First-principles data

compound; space group; system; theory; remark; defect formation enthalpy ΔHf [eV]
NbW2MoS8; P-6m2; neutral vacant tungsten site, 36-atom supercell, referenced to the pure elements; LDA; doubtful: it includes the strain energy of another functional's geometry; 6.16
Ca6PBiCl6; P4/mmm; neutral P-on-Cl antisite (site 3 of 3), 28-atom cell, from the pure elements; PET-OMat-S (machine-learned potential); -; 4.53
CoNi3Si8; Cmmm; neutral vacant silicon site (next to 2 Co, 2 Ni and 6 Si), 24-atom supercell, referenced to the pure elements; PBEsol; -; 1.88
ordered Sn0.25Ge0.75; Fmm2; neutral tin-on-germanium antisite (next to 2 Ge and 2 Sn), 32-atom supercell, Sn-rich conditions; MACE-MPA-0 (machine-learned potential); -; 0.29
ordered Mg0.2Hg0.2Zn0.6S; Cm; neutral vacant zinc site (site 3 of 3), 30-atom supercell, referenced to the pure elements; SCAN; doubtful: it includes the strain energy of another functional's geometry; 4.25
ordered CdSe0.5Te0.5; P3m1; neutral vacant cadmium site (next to 3 Se and 1 Te), 36-atom supercell, referenced to the pure elements; LDA; doubtful: it includes the strain energy of another functional's geometry; 2.68
ordered Ga1.5Al0.5NP; P3m1; neutral vacant gallium site (site 1 of 3), 32-atom supercell, referenced to the pure elements; PBEsol; -; 1.63
Ti3Se4Te2; P-3m1; neutral vacant selenium site (site 1 of 2), 36-atom supercell, referenced to the pure elements; LDA; doubtful: it includes the strain energy of another functional's geometry; 2.91
germanium carbide; P-6m2; neutral carbon-on-germanium antisite, 36-atom supercell, Ge-rich conditions; LDA; doubtful: it includes the strain energy of another functional's geometry; 1.69
TiHfCN; P4/mmm; neutral vacant hafnium site, (001) biaxial strain ε = -1% (indexed on the ordered crystal's axes), 32 atoms per cell, elemental reference states; PBEsol; -; 5.44
ordered AuAl1.25Ga0.75; P-43m; neutral vacant gallium site, 24-atom supercell, referenced to the pure elements; PBE; doubtful; 1.16
TaMoS3Se; P3m1; neutral molybdenum-on-selenium antisite, 24-atom supercell, referenced to the pure elements; vdW-DF-C09; doubtful: it includes the strain energy of another functional's geometry; 4.12